First-principles data

formula	symmetry	case	theory	remark	defect formation energy [eV]
Cd6SSeTe4	P3m1	neutral Cd-site vacancy (site 6 of 6), supercell size: 36 atoms, reference: pure elements	r²SCAN	-	3.59
Hf3PtS4Se4	Cm	neutral S-site vacancy (site 1 of 4), supercell size: 24 atoms, reference: pure elements	PET-OMAD-S+D3(BJ) (machine-learned potential)	-	2.32
SrLaTi2O6	I-42m	neutral La-on-Sr antisite defect, supercell size: 40 atoms, reference: pure elements	OFR2	doubtful: it includes the strain energy of another functional's geometry	-0.27
Co3Ga2Ge	Cmmm	neutral Ge-site vacancy, supercell size: 24 atoms, reference: pure elements	r²SCAN	doubtful: the cell isn't fully relaxed	1.34
Hf4ZnN2S	P-6m2	neutral N-site vacancy, supercell size: 32 atoms, reference: pure elements	r²SCAN+D3(BJ)-ATM	-	4.25
La3ScPd12	P4/mmm	neutral Pd-site vacancy (site 5 of 5), supercell size: 32 atoms, reference: pure elements	r²SCAN	-	1.48
Nb12InSb3	Pmmm	neutral C at an interstitial site, supercell size: 32 atoms, reference: pure elements	HSE	doubtful: it includes the strain energy of another functional's geometry	1.38
Ba4Au2AsP	P2/m	neutral Cu at an interstitial site, supercell size: 32 atoms, reference: pure elements	SevenNet-l3i5 (machine-learned potential)	-	0.08
Pt3In8Ga	Pm-3m	neutral Ga-on-Pt antisite, 24-atom cell, from the pure elements	rMS-RPBEl	doubtful: it includes the strain energy of another functional's geometry	1.61
BaMnCO3F2	P63/m	neutral Mn vacancy, 48-atom cell, from the pure elements	r²SCAN+rVV10	-	3.42
GaAl2B3N6	Pm	neutral Ga-on-Al antisite defect (site 2 of 2), supercell size: 24 atoms, reference: pure elements	HSE	-	1.97
Au2Cu4Sn5Bi	P3m1	neutral Cu-site vacancy (next to 3 Bi, 2 Cu and 3 Sn), supercell size: 36 atoms, reference: pure elements	HSE	doubtful: it includes the strain energy of another functional's geometry	0.28
CaZnSi	P63/mmc	neutral Si-site vacancy, supercell size: 54 atoms, reference: pure elements	MACE-MPA-0 (machine-learned potential)	-	1.66
Sr2CaAu4Ga3	P-4m2	neutral native Ca interstitial, supercell size: 30 atoms, reference: pure elements	GGA-PBEsol	-	0.67
Cs2PdH4	P42/mnm	neutral Pd-site vacancy, supercell size: 28 atoms, reference: pure elements	LAK	doubtful: it includes the strain energy of another functional's geometry	2.30
Ba2Pt3Zn6	P31m	neutral Zn-site vacancy (8-fold site), supercell size: 33 atoms, reference: pure elements	r²SCAN	doubtful	0.74
BaCo2P2O8	P-3	neutral P-site vacancy, supercell size: 39 atoms, reference: pure elements	GGA-PBEsol	-	8.67
Ti6N	P-31m	neutral native Ti interstitial, 28-atom supercell, N-rich conditions	LDA	doubtful: it includes the strain energy of another functional's geometry	2.31
AgPbSeF	P4/nmm	neutral native Ag interstitial, supercell size: 32 atoms, reference: pure elements	r²SCAN+SOC	doubtful: it includes the strain energy of another functional's geometry	2.15
Ga3PAs2	C2221	neutral As-on-P antisite defect, supercell size: 24 atoms, reference: pure elements	r²SCAN	-	0.14
Sc2GaAl2N5	R3m	neutral Al vacancy (site 1 of 2), 40-atom cell, from the pure elements	r²SCAN+D3(BJ)	-	8.46
In3AlP2Sb2	Amm2	neutral P-on-Sb antisite defect (next to 4 In), supercell size: 32 atoms, reference: pure elements	PET-OMat-S (machine-learned potential)	-	-0.56
SnGe4O9	C2	neutral Sn-on-Ge antisite (site 1 of 3), 28-atom cell, from the pure elements	PET-MAD-S 1.6 (machine-learned potential)	-	0.31
TaMoS2Se2	Pmc21	neutral S-site vacancy (next to 1 Mo and 2 Ta), supercell size: 24 atoms, reference: pure elements	r²SCAN+SOC	doubtful: it includes the strain energy of another functional's geometry	3.11